Calculated properties

We ran r2SCAN meta-GGA on Li2MgCdAs2 (P-4m2) and found that its bulk modulus is 52 GPa. When Li1 Rb1 Te2 Zn1 (#119) is calculated with GGA-PBEsol, the bulk modulus is 23 GPa. We ran GGA-PBEsol on Ti6RuRh (I4/mmm) and found that its bulk modulus is 155 GPa. We ran SevenNet-0 (machine-learned potential) on Mg1 O7 Pb2 Si2 (#113) and found that its bulk modulus is 65 GPa. We ran HSE06 hybrid DFT on ScZr4TiPb4 (P4/m) and found that its bulk modulus is 101 GPa. We ran SevenNet-l3i5 (machine-learned potential) on Pd1 Zn1 (#59) and found that its bulk modulus is 111 GPa. We ran MACE-MPA-0 (machine-learned potential) on Au1 Cd2 In2 Ir1 (#123) and found that its bulk modulus is 64 GPa. When O4 V1 W1 (#31) is calculated with r2SCAN meta-GGA (remark: doubtful), the bulk modulus is 118 GPa. We ran SevenNet-0 (machine-learned potential) on B2 Co2 Fe1 (#127) and found that its bulk modulus is 268 GPa. We ran r2SCAN+D3(BJ) on Pt2 Se3 Te3 Ti1 (#156) and found that its bulk modulus is 44 GPa. We ran GGA-PBEsol on Ge1 Hf2 O8 Sn1 (#65) (lattice fixed to that of Hf2TiGeO8) and found that its bulk modulus is 262 GPa. When ScRhSnAl4 (P4/mmm) is calculated with r2SCAN meta-GGA, the bulk modulus is 105 GPa. When Ta1 V6 (#139) is calculated with r2SCAN meta-GGA, the bulk modulus is 193 GPa. In experiments on TaC (Fm-3m), the bulk modulus is 330 GPa (298 K, isothermal). When WC-type TaC (P-6m2) is calculated with MACE-MPA-0 (machine-learned potential), the bulk modulus is 301 GPa. We ran GFN1-xTB (tight binding) on Ga4 P3 Sb1 (#186) and found that its bulk modulus is 66 GPa. We ran PET-OMAD-S (machine-learned potential) on C4 Ta3 Zr1 (#12) and found that its bulk modulus is 284 GPa. We ran GGA-PBEsol on Al1 Ga6 Li1 (#123) (at p = 10 GPa) and found that its bulk modulus is 102 GPa. We ran PET-OMat-S (machine-learned potential) on Al2 Au2 Li2 Sr1 (#166) (lattice fixed to that of SrMg2Au2Al2) and found that its bulk modulus is 23 GPa. When KMgBiI6 (P312) is calculated with PET-OMAD-S (machine-learned potential), the bulk modulus is 11 GPa. When Ag1 Mg6 Pt2 (#164) is calculated with r2SCAN meta-GGA, the bulk modulus is 76 GPa. We ran r2SCAN meta-GGA on NiSi2 (Fm-3m) and found that its bulk modulus is 163 GPa. We ran PET-OMat-S (machine-learned potential) on Pb4 Pd1 Pt1 (#123) and found that its bulk modulus is 60 GPa. When Ge4 Ti1 Y1 Zr4 (#83) is calculated with r2SCAN meta-GGA, the bulk modulus is 117 GPa. We ran r2SCAN meta-GGA on Au1 O6 Sb3 (#10) (lattice fixed to that of AuBi3O6) and found that its bulk modulus is 72 GPa. In the lab, Rh (Fm-3m) shows a bulk modulus of 269 GPa. We ran PET-OMat-S (machine-learned potential) on fcc Rh and found that its bulk modulus is 244 GPa. When Ga1 Ir4 Ni3 (#139) is calculated with MACE-MPA-0 (machine-learned potential), the bulk modulus is 266 GPa. When Ba1 Mg1 Te2 (#123) is calculated with vdW-DF-C09, the bulk modulus is 39 GPa. We ran PET-OMat-S (machine-learned potential) on Cd1 Ni3 (#139) and found that its bulk modulus is 154 GPa. When Ag1 Pd1 (#59) is calculated with MACE-MPA-0 (machine-learned potential), the bulk modulus is 116 GPa. We ran PET-OMat-S (machine-learned potential) on F6 Fe1 K1 (#148) and found that its bulk modulus is 18 GPa. We ran MACE-MPA-0 (machine-learned potential) on Bi1 Cd2 Ga1 O6 (#146) and found that its bulk modulus is 137 GPa. When CaPdAs (P-6m2) is calculated with r2SCAN meta-GGA, the bulk modulus is 73 GPa.